Simulation summary

ωB97X-D3(BJ) predicts that the exit-channel complex of the protolysis MoHCl3(g) + H2(g) → MoH2Cl2(g) + HCl(g) (triplet) has a r_H–Cl (bond formed during the reaction) of 1.29 Å and a Mayer bond order (MBO) of the H–Cl bond created during the reaction of 0.93.

ωB97X-D3(BJ) predicts that the encounter complex in the gas-phase protolytic reaction of Nb(CH3O)2Cl3 with CH3OH yielding Nb(CH3O)3Cl2 and HCl (singlet) has a r_H–Cl (bond formed during the reaction) of 2.41 Å and a Mayer bond order (MBO) of the H–Cl bond created during the reaction of 0.04.

ωB97X-D3(BJ) predicts that the gas-phase protonolysis TS for TaCl5 + CH3SH → Ta(CH3S)Cl4 + HCl (singlet path) has a forming H–Cl bond length of 1.42 Å and a Mayer bond order (MBO) of the H–Cl bond being formed of 0.64.

ωB97X-D3(BJ) gives the gas-phase protonolysis TS for WHCl5 + H2 → WH2Cl4 + HCl (singlet path) a forming H–Cl bond length of 1.50 Å and a Mayer bond order (MBO) of the H–Cl bond being formed of 0.52.

ωB97X-D3(BJ) predicts that the gas-phase protonolysis TS for SnCl3I + HI → SnCl2I2 + HCl (singlet path) has a forming H–Cl bond length of 1.56 Å and a Mayer bond order (MBO) of the H–Cl bond being formed of 0.45.

ωB97X-D3(BJ) predicts that the encounter complex in the gas-phase protolytic reaction of Nb(OH)Cl4 with H2O yielding Nb(OH)2Cl3 and HCl (singlet) has a r_H–Cl (bond formed during the reaction) of 2.69 Å and a Mayer bond order (MBO) of the H–Cl bond created during the reaction of 0.00.

ωB97X-V gives the reactant complex of the gas-phase protolysis ReCl5 + HCOOH → Re(HCOO)Cl4 + HCl (triplet) a r_H–Cl (bond formed during the reaction) of 1.99 Å and a Mayer bond order (MBO) of the H–Cl bond created during the reaction of 0.19.

ωB97X-D3(BJ) gives the reactant complex of the gas-phase protolysis YCl3 + H2O2 → Y(OOH)Cl2 + HCl (singlet) a r_H–Cl (bond formed during the reaction) of 2.62 Å and a Mayer bond order (MBO) of the H–Cl bond created during the reaction of 0.04.

ωB97X-D3(BJ) predicts that the gas-phase transition state for the protolysis VOCl3 + CH3CH(CH3)OH → VO(CH3CH(CH3)O)Cl2 + HCl (singlet path) has a forming H–Cl bond length of 1.45 Å and a Mayer bond order (MBO) of the H–Cl bond being formed of 0.64.

ωB97X-D3(BJ) gives the transition state of the gas-phase protolysis WOCl3I + HI → WOCl2I2 + HCl (singlet path) a forming H–Cl bond length of 1.86 Å and a Mayer bond order (MBO) of the H–Cl bond being formed of 0.20.

ωB97X-D3(BJ) predicts that the silyl-transfer reaction VOCl3 + SiH2Cl2 → VO(SiHCl2)Cl2 + HCl in the gas phase has an interatomic distance R(H-Cl) of the newly created bond in the second product of 1.28 Å and a MBO(H–Cl) for the new bond in the second product of 0.99.

ωB97X-D3(BJ) predicts that the gas-phase protonolysis TS for Ta(CH3)3ClF + HF → Ta(CH3)3F2 + HCl (singlet path) has a forming H–Cl bond length of 1.56 Å and a Mayer bond order (MBO) of the H–Cl bond being formed of 0.49.

ωB97X-D3(BJ) predicts that the transition state of the gas-phase protolysis Ta(CH3)3Cl2 + CH3CH2OH → Ta(CH3CH2O)(CH3)3Cl + HCl (singlet path) has a forming H–Cl bond length of 1.51 Å and a Mayer bond order (MBO) of the H–Cl bond being formed of 0.58.

ωB97X-D3(BJ) predicts that the gas-phase protonolysis TS for Nb(CH3)3Cl2 + N2H4 → Nb(NH2NH)(CH3)3Cl + HCl (singlet path) has a forming H–Cl bond length of 1.49 Å and a Mayer bond order (MBO) of the H–Cl bond being formed of 0.63.